DFT results

[DFT-r2SCAN] Y3Ag2Al [P-3m1]: a-axis lattice constant = 5.115 Å, lattice constant c = 6.318 Å, theoretical density = 5.910 g/cc, average nearest-neighbor distance ⟨d_NN⟩ = 3.084 Å
[r²SCAN+D4] HgCd5Se2Te4 [P3m1]: E_f = -0.53 eV atom⁻¹